First-principles data

TPSS run on HgGeNAs [P3m1], (11-20) surface, 5.8 Å film (remark: doubtful: it includes the strain energy of another functional's geometry) finished: surface formation energy = 0.36 J/m^2
r2SCAN run on tetragonal Hf₃Ge₂ [P4/mbm, #127], (100) slab, 3.5 Å thick layer (remark: doubtful: it includes the strain energy of another functional's geometry) finished: surface formation energy = 2.33 J/m^2
PET-MAD-S 1.6+D3(BJ) (machine-learned potential) run on rhombohedral Al4C3 [R-3m], (11-20) surface, 8.3 Å film finished: surface formation energy = 2.26 J/m^2
PBE run on trigonal Si₅C [P3m1, #156], (112̄0) slab, 3.6 Å thick layer finished: surface formation energy = 0.68 J/m^2
BLYP run on AlPb [C2/m], (100) surface, 15.8 Å film (remark: doubtful: it includes the strain energy of another functional's geometry) finished: surface formation energy = 0.07 J/m^2
vdW-DF-cx run on rock-salt RbCl [Fm-3m], (001) surface, 16.3 Å film (remark: doubtful: it includes the strain energy of another functional's geometry) finished: surface formation energy = 0.21 J/m^2
PET-MAD-S 1.6 (machine-learned potential) run on AlB2-type MoB₂, (112̄0) slab, 4.5 Å thick layer finished: surface formation energy = 2.13 J/m^2
PBE run on hexagonal TaMoC₂ [P6̄m2, #187], (112̄0) slab, 8.9 Å thick layer (remark: doubtful: it includes the strain energy of another functional's geometry) finished: surface formation energy = 3.00 J/m^2
EAM (force field) run on orthorhombic CoNiCu₂ [Pmmm, #47], (110) slab, 8.1 Å thick layer finished: surface formation energy = 1.66 J/m^2
PBE run on monoclinic K₃GaP₂ [C2/c, #15], (110) slab, 14.6 Å thick layer finished: surface formation energy = 0.20 J/m^2
rigid-ion Morse (force field) run on monoclinic MgZn₄O₅ [C2/m, #12], (100) slab, 8.7 Å thick layer finished: surface formation energy = 2.73 J/m^2
SevenNet-0 (machine-learned potential) run on tetragonal NaTmO₂ [I4₁/amd, #141], (001) slab, 7.7 Å thick layer finished: surface formation energy = 0.77 J/m^2
r2SCAN run on Pb6SeS5 [C2/m], (010) surface, 19.2 Å film (remark: doubtful: it includes the strain energy of another functional's geometry) finished: surface formation energy = 0.47 J/m^2
PBE run on CuPt-ordered InGaSb2 [R3m], (11-20) surface, 6.8 Å film finished: surface formation energy = 0.40 J/m^2
PBEsol run on trigonal Ge₇C [P3m1, #156], (112̄0) slab, 3.8 Å thick layer finished: surface formation energy = 0.57 J/m^2
MACE-MPA-0 (machine-learned potential) run on tetragonal NbW₄ [I4/mmm, #139], (110) slab, 9.0 Å thick layer finished: surface formation energy = 3.07 J/m^2